Simulation summary

Crystal	Symmetry	Theory	Remark	Magnetic moment per atom [Bohr magnetons per atom]
GdAg9Au17	Imm2	r2SCAN	the magnetic order is undecided	0.00